Calculated properties

- the reaction SiCl2OH* → SiCl2* + OH* on Si-terminated tetragonal WSi2(112): rev-vdW-DF2 (remark: not checked against measurements) energy change of the surface reaction, each species adsorbed on its own -0.19 eV
- HCl(a) → Cl(a) + H(a) dissociation step on the Al/Co-terminated CoAl(110) facet: optB88-vdW//rev-vdW-DF2 (remark: not checked against measurements) energy change of the surface reaction, each species adsorbed on its own -1.94 eV
- the reaction CH2N* → HCN* + H* on Ni-terminated δ-Ni2Si(100) (axes b < a < c): RPBE//rev-vdW-DF2 (remark: not checked against measurements) energy change of the surface reaction, each species adsorbed on its own 0.32 eV
- amorphous SiO2 with 4.1×10¹⁴ OH/cm², reaction O-H* + HfCp(NMe2)3 → O-Hf(C5H5)(NMe2)2* + HNMe2 (HfCp(NMe2)3 = (cyclopentadienyl)tris(dimethylamido)hafnium) at a full inhibitor layer of acetic acid (bound by AcOH + OH* → C2H3O2* + H2O; 3.4 per nm²), 1.45 nm² supercell: r2SCAN+rVV10 (remark: not checked against measurements; one patch of a glass that a learned potential made; the slab has a lower form) energy of the adsorbed products relative to the separated reactants -0.30 eV, overall energy change of reaction from isolated reactants to isolated products -0.39 eV
- reaction Mo(C2H5)F4* + H* → MoF4* + C2H6* on the Mo(110) surface: r2SCAN+rVV10//rev-vdW-DF2 (remark: this method puts whole depositions too far uphill) energy change of the surface reaction, each species adsorbed on its own 0.08 eV
- reaction Rh(Me-amd)* → Rh(CH3NC(CH3)NCH2)* + H* on Rh(111), Me-amd: N,N'-dimethylacetamidinate: optB88-vdW//rev-vdW-DF2 (remark: this method puts whole depositions too far uphill) energy change of the surface reaction, each species adsorbed on its own -0.20 eV
- (0001)-oriented 4H-SiC whose topmost Si atoms each carry one OH, reaction O-H* + MoF6 → O-MoF5* + HF, 0.98 nm² supercell: HSE06-D3(BJ)//r2SCAN+rVV10 (remark: not checked against measurements; on the hexagonally stacked one of this polytype's two terraces) energy of the adsorbed products relative to the separated reactants -0.48 eV, overall energy change of reaction from isolated reactants to isolated products -0.10 eV, energy of desorption of the volatile product 0.38 eV
- Si2N2O with an amorphous structure, reaction Si-O + HCl → Si-Cl + H-O of one molecule with one Si-O bond, average of 3 typical bonds: rev-vdW-DF2 on r2SCAN+rVV10 geometries (remark: the same calculation in r2SCAN+rVV10 missed its lab check on reaction energies; a learned potential made the glass; many such bonds gave no path; at some sites the attacked bond doesn't fully break) reaction energy relative to the gas-phase molecule and the pristine glass (negative = exothermic) 1.37 eV
- the reaction RuH(PF3)* → Ru(PF3)* + H* on Ru/Si-terminated CsCl-type RuSi(110): RPBE//rev-vdW-DF2 (remark: this method puts whole depositions too far uphill) energy change of the surface reaction, each species adsorbed on its own 0.47 eV
- AlN(0001) surface terminated by NH2 on three quarters of the top Al and by NH3 on the remaining quarter, reaction N-H* + Hf(MeCp)2Me(OMe) → N-Hf(MeCp)2(OMe)* + CH4 (Hf(MeCp)2Me(OMe) = methoxo(methyl)bis(methylcyclopentadienyl)hafnium), 1.00 nm² supercell: HSE06-D3(BJ)//r2SCAN+rVV10 (remark: not checked against measurements; the polar slab has an unscreened field) energy of the adsorbed products relative to the separated reactants -0.19 eV, overall energy change of reaction from isolated reactants to isolated products 0.07 eV, ΔEr for non-interacting reactants going to non-interacting products, with the surface annealed -0.05 eV, energy of desorption of the volatile product 0.26 eV
- the reaction OBO* → BO* + O* on Ru(0001): rev-vdW-DF2 (remark: not checked against measurements) energy change of the surface reaction, each species adsorbed on its own 0.06 eV
- reaction CH3* + O* → CH2* + OH* on the Ni(111) surface: optB88-vdW//rev-vdW-DF2 (remark: not checked against measurements) energy change of the surface reaction, each species adsorbed on its own 0.25 eV
- reaction MoCp2* → Mo(Cp)* + (Cp)* on Mo/N-terminated β-Mo2N(001): optB88-vdW//rev-vdW-DF2 (remark: this method puts whole depositions too far uphill) energy change of the surface reaction, each species adsorbed on its own -0.02 eV
- otherwise hydrogen-covered silicon (001)-(2×1) surface, reaction I* + H* → HI(g) (recombinative desorption) at the two atoms of one dimer (Ge-I and Ge-H), 2.36 nm² surface cell: RPBE//r2SCAN+rVV10 (remark: not checked against measurements; a structure isn't fully relaxed) pre-desorption reaction energy (to adsorbed products) 2.09 eV, energy required to desorb the gaseous product -0.30 eV
- (2×1)-reconstructed Si(100) carrying one H on every dimer atom, etch step (*Ge)(*Si)(*SiH)SiH + H(g) → (*Si)(*SiH)SiH2 + *Ge• (H• breaking the Si-Ge back bond, from the Si side; Ge in place of one of the site's Si neighbours), 1.18 nm² surface cell: HSE06-D3(BJ)//r2SCAN+rVV10 with a CCSD(T) cluster correction (remark: not checked against measurements) E(product) − E(separated reactants) -1.04 eV
- a-InGaZnO4 surface, OH coverage 6.9 nm⁻², reaction O-H* + O-Hf(NEtMe)3* → (O)2Hf(NEtMe)2* + HNEtMe (later ligand exchange; following O-H* + Hf(NEtMe)4 → O-Hf(NEtMe)3* + HNEtMe; the grafted Hf is bonded to two O of the surface), 1.16 nm² surface cell: RPBE//r2SCAN+rVV10 (remark: not checked against measurements; one patch of a glass that a learned potential made) best-site reaction energy, products separated 0.34 eV
- reaction Si2H6* → 2 SiH3* on Si-terminated C54-TiSi2(111) precovered with 8.8 Si per nm², surface cell area 1.36 nm²: optB88-vdW//rev-vdW-DF2 (remark: not checked against measurements) energy change of the surface reaction, each species adsorbed on its own -0.79 eV
- Al(CH3)2F_ads → Al(CH3)2_ads + F_ads on aluminum-terminated Al3Ta(110): r2SCAN+rVV10//rev-vdW-DF2 (remark: this method puts whole depositions too far uphill) energy change of the surface reaction, each species adsorbed on its own 0.80 eV
- amorphous Si3N4 with 4.3 NH2 and 4.3 NH per nm², reaction N-H* + Ru(EtCp)(NC4H4) → N-Ru(NC4H4)* + EtCpH (Ru(EtCp)(NC4H4) = (ethylcyclopentadienyl)(pyrrolyl)ruthenium), 1.16 nm² cell: HSE06-D3(BJ)//r2SCAN+rVV10 (remark: not checked against measurements; a structure isn't fully relaxed; its edge-sharing tetrahedra may be unusually reactive; one patch of a glass that a learned potential made; the slab has a lower form) overall energy change of reaction from isolated reactants to isolated products 2.91 eV, energy of desorption of the volatile product 2.01 eV
- amorphous Al2O3 with 7.2×10¹⁴ OH/cm², reaction [C2H2N3]* + Mo(CO)6 → [C2H2N3]Mo(CO)5* + CO at a full inhibitor layer of 1,2,4-triazole (bound by triazole + OH* → C2H2N3* + H2O; 2.7 per nm²), less one molecule per cell,, 1.11 nm² supercell: rev-vdW-DF2//r2SCAN+rVV10 (remark: not checked against measurements; one patch of a glass that a learned potential made; the slab has a lower form) energy of the adsorbed products relative to the separated reactants 0.00 eV
- GeO2 with an amorphous structure, reaction Ge-O + HF → Ge-F + H-O of one molecule with one Ge-O bond, attack at the Ge of one GeO4 unit, 1.77 Å bond picked for low final-state energy, leaving O shared by 2 Ge with a bridging angle of 114°: PBE0-D3(BJ) on r2SCAN+rVV10 geometries (remark: the same calculation in r2SCAN+rVV10 missed its lab check on reaction energies; a learned potential made the glass) reaction energy relative to the gas-phase molecule and the pristine glass (negative = exothermic) -0.83 eV
- clean (110) surface of tungsten, reaction APTES → C9H22NO3Si* + H* (by C-H scission; APTES = (3-aminopropyl)triethoxysilane), 1.13 nm² supercell: rev-vdW-DF2//r2SCAN+rVV10 (remark: not checked against measurements) reaction energy before product desorption, relative to the separated reactants, with the surface annealed -3.02 eV
- dissociation of adsorbed SiClN(CH3)2 into adsorbed N(CH3)2 and SiCl on the Si-terminated (112) surface of tetragonal MoSi2: optB88-vdW//rev-vdW-DF2 (remark: not checked against measurements; the surface itself rearranges) energy change of the surface reaction, each species adsorbed on its own 0.09 eV
- reaction of adsorbed TiBr2 with adsorbed H to form adsorbed TiBr and adsorbed HBr on the Al-terminated (110) facet of Al3Ti: optB88-vdW//rev-vdW-DF2 (remark: this method puts whole depositions too far uphill; the program warned about an electronic state) energy change of the surface reaction, each species adsorbed on its own 2.03 eV